Computed values

Within PBEsol on r2SCAN+rVV10 geometries, substitutional silicon at the Hf site in the 180° polarization domain wall lying on (110) in Pca2_1 Hf<sub>0.5</sub>Zr<sub>0.5</sub>O<sub>2</sub> (with the tetragonal pattern reversed and the polar layers in register, cations ordered in planes that alternate along c, charge 0, defect at (0, 0, 0) of the non-polar parent's cell, one defect per 74 Å² of wall) (remark: not checked against measurements) is found to have an absolute difference in defect energy between the two domains of 0.001 eV.
aluminum replacing hafnium paired with a vacancy of oxygen at the 180-degree domain wall on (010) in polar orthorhombic (Pca21) Hf<sub>0.5</sub>Zr<sub>0.5</sub>O<sub>2</sub> (polar layers in register with no change of tetragonal pattern, alternating cation planes normal to c, complex with q = +1 at (0, 0, 0) and (0.25, -0.25, -0.25) referred to the non-polar parent cell, O site in 3-fold coordination, domain boundary area of 53 Å² per complex) was studied in PBEsol on r2SCAN+rVV10 geometries (remark: not checked against measurements; uncorrected for its images' field, which can attract the wall), where its absolute difference in defect energy between the two domains equals 0.072 eV.
Within HSE06 on r2SCAN+rVV10 geometries, yttrium replacing zirconium paired with a vacancy of oxygen at the 180-degree domain wall on (010) in polar orthorhombic (Pca21) ZrO<sub>2</sub> (DW with no tetragonal-mode reversal or polar-layer shift, charge state +1, complex at (0, 0, 0) and (-0.25, -0.25, -0.25) of the nonpolar parent, 3-coordinate O site, 54 Å² of DW per complex) (remark: not checked against measurements; the defect's form is only metastable; uncorrected for its images' field, which can attract the wall) is found to have an absolute difference in defect energy between the two domains of 0.038 eV.
Within LDA on r2SCAN+rVV10 geometries, a vacancy of oxygen at the 180-degree domain wall on (010) in polar orthorhombic (Pca21) HfO<sub>2</sub> (opposite tetragonal distortion in the two domains, polar layers in registry, Pbca at the wall, q = +2, defect at (0.25, 0.25, 0.25) in the paraelectric parent cell, 4-fold O site, areal defect density 1/(53 Å²)) (remark: not checked against measurements; uncorrected for its images' field, which can attract the wall) is found to have an absolute difference in defect energy between the two domains of 0.001 eV.
Y in place of Hf paired with a vacancy of O at the 180° domain wall on (010) in polar orthorhombic (Pca21) Hf0.5Zr0.5O2 (with the tetragonal pattern kept and the polar layers in register, cations ordered in planes that alternate along c, charge +1, defect at (0, 0, 0) and (-0.25, -0.25, 0.25) of the non-polar parent's cell, 3-fold O site, one defect per 53 Å² of wall) was studied in r2SCAN on r2SCAN+rVV10 geometries (remark: not checked against measurements; uncorrected for its images' field, which can attract the wall), where its absolute difference in defect energy between the two domains equals 0.075 eV.
Within r2SCAN on r2SCAN+rVV10 geometries, La in place of Hf paired with a vacancy of O at the head-to-tail 90° domain wall on (011) in polar orthorhombic (Pca21) Hf0.5Zr0.5O2 (a twin that exchanges b and c, by the operation (a,c,b), cations ordered in planes that alternate along a, charge +1, defect at (0, 0, 0) and (0.25, -0.25, -0.25) of the non-polar parent's cell, 3-fold O site, one defect per 75 Å² of wall) (remark: not checked against measurements; the periodic cell distorts the wall's potential step; uncorrected for its images' field, which can attract the wall) is found to have an absolute difference in defect energy between the two domains of 0.001 eV.
Within r2SCAN on r2SCAN+rVV10 geometries, aluminum replacing hafnium paired with a vacancy of oxygen at the 180-degree domain wall on (100) in polar orthorhombic (Pca21) HfO<sub>2</sub> (with the tetragonal pattern reversed and the polar layers in register, charge +1, defect at (0, 0, 0) and (0.25, -0.25, 0.25) of the non-polar parent's cell, 3-fold O site, one defect per 51 Å² of wall) (remark: not checked against measurements; the defect changes its form as the wall passes; uncorrected for its images' field, which can attract the wall) is found to have an absolute difference in defect energy between the two domains of 0.015 eV.
Within LDA on r2SCAN+rVV10 geometries, N in place of O at the 180° domain wall on (100) in polar orthorhombic (Pca21) HfO2 (with the tetragonal pattern kept and the polar layers in register, charge -1, defect at (0.25, 0.25, 0.25) of the non-polar parent's cell, 4-fold O site, one defect per 51 Å² of wall) (remark: not checked against measurements; uncorrected for its images' field, which can attract the wall) is found to have an absolute difference in defect energy between the two domains of 0.005 eV.
a vacancy of oxygen at the 180-degree domain wall on (100) in polar orthorhombic (Pca21) Hf<sub>0.5</sub>Zr<sub>0.5</sub>O<sub>2</sub> (with the tetragonal pattern reversed and the polar layers in register, cations ordered in planes that alternate along c, charge 0, defect at (0.25, 0.75, 0.25) of the non-polar parent's cell, 3-fold O site, one defect per 51 Å² of wall) was studied in HSE06 on r2SCAN+rVV10 geometries (remark: not checked against measurements; the two domains differ here, though by symmetry they shouldn't), where its absolute difference in defect energy between the two domains equals 0.039 eV.
Y in place of Hf paired with a vacancy of O at the 180° domain wall on (010) in polar orthorhombic (Pca21) HfO2 (with the tetragonal pattern kept and the polar layers in register, charge +1, defect at (0, 0, 0) and (0.25, -0.25, 0.25) of the non-polar parent's cell, 3-fold O site, one defect per 53 Å² of wall) was studied in r2SCAN on r2SCAN+rVV10 geometries (remark: not checked against measurements; uncorrected for its images' field, which can attract the wall), where its absolute difference in defect energy between the two domains equals 0.054 eV.
lanthanum replacing hafnium paired with a vacancy of oxygen at the 180-degree domain wall on (100) in polar orthorhombic (Pca21) HfO<sub>2</sub> (DW with no tetragonal-mode reversal or polar-layer shift, charge state +1, complex at (0, 0, 0) and (0.25, -0.25, -0.25) of the nonpolar parent, 3-coordinate O site, 51 Å² of DW per complex) was studied in r2SCAN on r2SCAN+rVV10 geometries (remark: not checked against measurements; uncorrected for its images' field, which can attract the wall), where its absolute difference in defect energy between the two domains equals 0.872 eV.
Within PBEsol on r2SCAN+rVV10 geometries, Gd in place of Hf at the head-to-tail 90° domain wall on (011) in polar orthorhombic (Pca21) HfO2 (a twin that exchanges b and c, by the operation (a,c,b), charge -1, defect at (0, 0, 0) of the non-polar parent's cell, one defect per 74 Å² of wall) (remark: not checked against measurements; the periodic cell distorts the wall's potential step; uncorrected for its images' field, which can attract the wall) is found to have an absolute difference in defect energy between the two domains of 0.001 eV.
Within r2SCAN+rVV10, As_N at the 180° domain wall parallel to (21-30) in hexagonal wurtzite AlN (IDB*-type boundary kinked every 2½ cells, advancing by displacement of its kinks, defect in the 0 charge state, 82 Å² of wall per defect) (remark: not checked against measurements) is found to have an absolute difference in defect energy between the two domains of 0.000 eV.